Simulation summary

## atomic H adsorbed on Ru(10-15) precovered with 11.8 B per nm², 1.35 nm² cell
rev-vdW-DF2 results
shortest bond from adsorbate H to surface Ru: 1.83 Å